Simulation summary

SrCaZnTeO6 (space group Cm, No. 8); HSEsol+SOC (remark: doubtful); reciprocal of the direction-averaged inverse hole effective mass 1.121 m₀
LuGa2AlO6 (space group R-3, No. 148); LDA; reciprocal of the direction-averaged inverse hole effective mass 2.109 m₀
CsMgCuSe2 (space group Cmme); r2SCAN (remark: doubtful); reciprocal of the direction-averaged inverse hole effective mass 1.119 m₀
Li2TiF6 (space group Fm-3m, No. 225); SCAN (remark: doubtful); reciprocal of the direction-averaged inverse hole effective mass 3.064 m₀
Pb4S2SeTe (space group Cm); HSE06 (remark: doubtful); reciprocal of the direction-averaged inverse hole effective mass 0.143 m₀
Li2HfCl6 (space group R-3, No. 148); optB88-vdW; reciprocal of the direction-averaged inverse hole effective mass 1.203 m₀; polycrystalline shear modulus in the Voigt-Reuss-Hill approximation 12.47 GPa; polycrystalline Young's modulus (Hill) 31.26 GPa; C11 51.99 GPa; C12 14.60 GPa
SnGe4S2Se3 (space group R3m); LDA (remark: doubtful: the gap is so narrow that the bands may be inverted); reciprocal of the direction-averaged inverse hole effective mass 0.200 m₀
Ba4Hf3PbO12 (space group P4/mmm, No. 123); AK13; reciprocal of the direction-averaged inverse hole effective mass 0.646 m₀